rev-vdW-DF2 predicts that the band of the twist of CH2 bonded to C and Si (mixed with the rock of CH3 bonded to C; the lower in wavenumber of 2 such; one mode per cell) at the reacting site after the step O-H* + Si(nPr)(OMe)3 → O-Si(nPr)(OMe)2* + MeOH on α-cristobalite SiO2(101) with 4.9 single silanols per nm² (1.6 nm² cell) (remark: not checked against measurements; the product may have lower forms) has an out-of-plane IR intensity per cell of 4.7 km/mol.

rev-vdW-DF2 predicts that the band of the skeletal bend at CH bonded to two C and Ru (mixed with the skeletal bend at Ru bonded to five C and two Si; bend of CH bonded to two C and Ru; the higher in wavenumber of 2 such; one mode per cell) at the reacting site after the step Si-H* + Ru(EtCp)(dmpd) → Si-Ru(EtCp)* + Hdmpd (dmpd = 2,4-dimethylpentadienyl) on H-passivated Si(100)-2×1 surface made up of H–Si–Si–H dimers (1.2 nm² cell) (remark: not checked against measurements; the product may have lower forms) has an out-of-plane IR intensity per cell of 0.0 km/mol.

DFT-PBEsol predicts that the band of the O-C stretch of CH3 bonded to O (one mode per cell) at the reacting site before the step OMe* → H2C=O* + H* (earlier: OMe is adsorbed alone) on bare Mo(110) (1.1 nm² cell) (remark: not checked against measurements) has an out-of-plane IR intensity per cell of 41 km/mol.

r2SCAN+rVV10 gives the band of the bend of CH bonded to two C and two Ta (mixed with the skeletal bend at CH bonded to two C and two Ta; the 9th highest in wavenumber of 9 such; one mode per cell) at the reacting site after the step RuCp2 → Ru(C5H5)* + C5H5* on clean Ta(110) (1.2 nm² cell) (remark: not checked against measurements; the product may have lower forms) an out-of-plane IR intensity per cell of 0.8 km/mol.

DFT-PBEsol predicts that the band of the symmetric N-H stretch of weakly hydrogen-bonded NH2 bonded to Si (one mode per cell) at the reacting site after the step N-H* + RuCp2 → N-Ru(C5H5)* + CpH on (0001) face of beta-Si3N4 carrying 6.0 NH2 sites and 6.0 NH sites per nm² (1.5 nm² cell) (remark: not checked against measurements; the product may have lower forms; rough, from few k-points) has an IR intensity per cell summed over both in-plane directions of 25 km/mol.

rev-vdW-DF2 predicts that the band of the umbrella of CH3 bonded to N (mixed with the antisymmetric deformation of CH3 bonded to N; antisymmetric deformation of CH3 bonded to Si; 2 modes per cell) at the reacting site after the step SiMe3(NMe2) → SiMe3* + NMe2* on bare monoclinic ZrO2 (-111) slab (1.3 nm² cell) (remark: not checked against measurements; the product may have lower forms) has an out-of-plane IR intensity per cell of 1.4 km/mol.

DFT-PBEsol predicts that the band of the Ga-O stretch of OH bonded to Ga and In (one mode per cell) at the reacting site after the step O-SiH2(NHtBu)* + H2O → O-SiH2(OH)* + tBuNH2 (earlier: SiH2(NHtBu)2 binds at O-H and loses NHtBu as tBuNH2) on amorphous InGaZnO4 with 6.9 OH/nm² (1.2 nm² cell) (remark: not checked against measurements; one small patch, and a learned potential made the glass; the product may have lower forms; rough, from few k-points) has an IR intensity per cell summed over both in-plane directions of 170 km/mol.

DFT-PBEsol gives the band of the O-H stretch of weakly hydrogen-bonded OH bonded to Ga (the lower in wavenumber of 2 such; 5 modes per cell) on GaN(0001) with OH and H2O coadsorbed in a 3:1 ratio and occupying all top-layer Ga sites (1.0 nm² cell) (remark: not checked against measurements; the slab has an unscreened polarization field; another conformer than in r2SCAN+rVV10) an out-of-plane IR intensity per cell of 26 km/mol.